{"formula": "rhombohedral LaAlO3", "sg": "R-3c", "case": "(10-14) surface", "xc": "r2SCAN meta-GGA", "surface energy [J/m²]": 1.50}
{"formula": "Ga7AlAs8", "sg": "F-43m", "case": "(100) surface", "xc": "r2SCAN+rVV10", "surface energy [J/m²]": 1.11}
{"formula": "rhombohedral Sc2(CN2)3 (11-20)", "sg": "R-3c, #167", "xc": "r2SCAN meta-GGA", "surface energy [J/m²]": 0.67}
{"formula": "cubic intermetallic ZrNbFe4 (100)", "sg": "F-43m, #216", "xc": "r2SCAN meta-GGA", "surface energy [J/m²]": 2.58}
{"formula": "tetragonal PbZrO4 (lead zirconium oxide)", "sg": "I4_1/a, #88", "case": "(001) surface plane", "xc": "r2SCAN+rVV10", "surface energy [J/m²]": 1.26}
{"formula": "triclinic Bi4Ta2O11 (bismuth tantalum oxide)", "sg": "P-1, #2", "case": "(100) surface plane", "xc": "r2SCAN meta-GGA", "surface energy [J/m²]": 0.55}
{"formula": "orthorhombic RbAgHfSe3 (rubidium silver hafnium selenide)", "sg": "Cmcm, #63", "case": "(131) surface plane", "xc": "r2SCAN meta-GGA", "surface energy [J/m²]": 0.33}
{"formula": "monoclinic Hf2NiAs (hafnium nickel arsenide)", "sg": "P2_1/m, #11", "case": "(111) surface plane, ISPIN = 1", "xc": "r2SCAN+rVV10", "surface energy [J/m²]": 1.91}
{"formula": "MgCdO2", "sg": "Pna21", "case": "(110) surface", "xc": "r2SCAN meta-GGA", "surface energy [J/m²]": 1.18}
{"formula": "Ag2HgSiTe4", "sg": "I-42m", "case": "(001) surface", "xc": "r2SCAN+rVV10", "remark": "may be polar", "surface energy [J/m²]": 0.78}
{"formula": "α-Na2UO4 (110)", "xc": "r2SCAN meta-GGA", "surface energy [J/m²]": 0.49}
{"formula": "monoclinic LiLa3Ti4O12 (lithium lanthanum titanium oxide)", "sg": "Cm, #8", "case": "(011) surface plane", "xc": "r2SCAN+rVV10", "surface energy [J/m²]": 1.48}
{"formula": "tetragonal intermetallic Cu8In (211)", "sg": "I4/mmm, #139", "xc": "r2SCAN meta-GGA", "surface energy [J/m²]": 1.43}
{"formula": "beta-HfMo2O8 (001)", "sg": "C2/c, #15", "xc": "r2SCAN meta-GGA", "surface energy [J/m²]": 0.59}
{"formula": "monoclinic SbAs3Te6 (401)", "sg": "Cm, #8", "xc": "r2SCAN+D4", "surface energy [J/m²]": 0.19}
{"formula": "Ti4NbC4", "sg": "I4/m", "case": "(310) surface", "xc": "r2SCAN meta-GGA", "surface energy [J/m²]": 2.07}
{"formula": "rhombohedral SrRh12B6 (strontium rhodium boride)", "sg": "R-3m, #166", "case": "(12-32) surface plane", "xc": "r2SCAN meta-GGA", "surface energy [J/m²]": 2.14}
{"formula": "InSnSe", "sg": "R-3m", "case": "(0001) surface", "xc": "r2SCAN+rVV10", "surface energy [J/m²]": 0.13}
{"formula": "Mo7Tc", "sg": "Im-3m", "case": "(321) surface", "xc": "r2SCAN meta-GGA", "surface energy [J/m²]": 3.17}
{"formula": "cubic intermetallic YAl2 (111)", "sg": "Fd-3m, #227", "xc": "r2SCAN meta-GGA", "surface energy [J/m²]": 1.39}
{"formula": "Pd5Te6", "sg": "C2/m", "case": "(10-1) surface", "xc": "r2SCAN meta-GGA", "surface energy [J/m²]": 0.36}
{"formula": "monoclinic Lu5SbTe5 (010)", "sg": "C2/m, #12", "xc": "r2SCAN meta-GGA", "surface energy [J/m²]": 0.40}
{"formula": "rhombohedral intermetallic CaNi3 (01-12)", "sg": "R-3m, #166", "xc": "r2SCAN+rVV10", "surface energy [J/m²]": 1.74}
{"formula": "trigonal SrAlGeF (0001)", "sg": "P3m1, #156", "xc": "r2SCAN meta-GGA", "surface energy [J/m²]": 0.50}